According to RS-DDH, pyrochlore In2Si2O7 (at 15 GPa) has a calculated Eg (direct) of 5.496 eV.

According to HSE06, O6 Pd3 Zn1 (Cmmm) (-1% uniaxial strain along [010]) has a calculated Eg (direct) of 1.202 eV, a median of the energy distribution of optical transitions of 4.710 eV, a strain energy of 1.013 meV per atom and a stress along the uniaxial loading direction (positive for tension) of -2.825 GPa.

According to PBE0, alpha-SrSiO3 (C2/c) (-0.5% biaxial strain in the (010) plane) has a calculated Eg (direct) of 7.225 eV.

According to PBEsol, Bi1 Li1 O6 Si2 (R3) has a calculated Eg (direct) of 3.562 eV.